First-principles data

Q: What does r2SCAN + T-matrix and Boltzmann transport give for Mn on C's site in 4H-SiC (P63mc) (4H polytype, quasi-cubic (k) C site, charge +1, 2 unpaired electrons, Mn relaxed off the site, like an interstitial beside a vacancy, no free-carrier scattering, 1e20 defects/cm³) (remark: this method missed its lab check on dopants that give free carriers; the defect's scattering is probably a little low; leaves out scattering by the defect's spin or reorientation)?
A: The lattice thermal conductivity at 300 K (perpendicular to c) is 168 W/(m K) and the lattice thermal conductivity at 300 K (along c) is 153 W/(m K).